With ωB97M-V//ωB97X-D3(BJ), we obtain for gaseous Sc(tBu)Cl (name: (tert-butyl)chloroscandium) (remark: not checked against measurements) an adiabatic IP of 5.74 eV.
With B2GP-PLYP-D3(BJ)//ωB97X-D3(BJ), we obtain for gaseous Cu(acac)(thf) (name: (acetylacetonato)(tetrahydrofuran)copper) (remark: not checked against measurements) an adiabatic IP of 6.95 eV.